We ran MACE-MPA-0 (machine-learned potential) on S_P in chalcopyrite zinc tin phosphide (space group I-42d) (1 out of 16) and found that its substitution energy is -0.57 eV.

We ran r2SCAN on a neutral Ni vacancy (site 1 of 2) in TaNi6Zn (space group P-6m2) (24-atom cell) and found that its average outward displacement of the defect's nearest neighbors is -0.021 Å and its maximum atomic displacement in the host lattice is 0.117 Å.

We ran r2SCAN on Pt_Au in Au1 Co1 Sn6 (space group R-3) (1 out of 4) and found that its density of electronic states g(E) within roughly 0.4 eV on either side of the Fermi level is 0.524 states/eV per atom.

When V9Mo (space group C2/m) is calculated with MACE-MPA-0 (machine-learned potential), the ΔEf is -0.04 eV atom⁻¹.

When the As1 In4 N1 P2(010) surface (space group Cm) (6.0 Å thick layer) is calculated with r2SCAN, the theoretical electronic band gap is 0.89 eV.

When the Al4 Cu1(10-11) surface (space group R-3m) (9.7 Å thick layer) is calculated with LDA, the density of electronic states g(E) within roughly 0.2 eV on either side of the Fermi level is 0.370 states/eV per atom.

When Ir_Ru (8-fold site) in Nb1 Ru4 Y3 (space group P4/mmm) (1 out of 16) is calculated with r2SCAN+rVV10, the density of electronic states g(E) within roughly 0.4 eV on either side of the Fermi level is 0.439 states/eV per atom.

When a neutral Zn vacancy in SrIrNiZn (space group R3m) (32-atom cell, from the pure elements) is calculated with PBEsol, the formation energy is 1.48 eV.

When the Ag1 Au4 Ni1(101) surface (space group P4/mmm) (11.1 Å thick layer) is calculated with r2SCAN, the density of electronic states g(E) within roughly 0.2 eV on either side of the Fermi level is 0.647 states/eV per atom.

We ran MACE-MPA-0 (machine-learned potential) on Hf1 Sc1 Ti1 Zr5 (space group Amm2) and found that its compression modulus is 96 GPa.

We ran r2SCAN on Ge_As in Al1 As2 Ga3 P2 (space group P-4m2) (1 out of 8) and found that its a is 3.921 Å, its c-axis length is 11.22 Å, its doped-site bond distance d_avg, averaged over the 4 nearest neighbours is 2.434 Å and its change in average atomic volume is 0.143 %.

We ran r2SCAN on a (001)-oriented film of Al1 Se2 Y3 (slab thickness of about 13 Å, indexed in the ordered cell, Y atoms nearest the surface replaced with Lu) and found that its workfunction is 2.92 eV.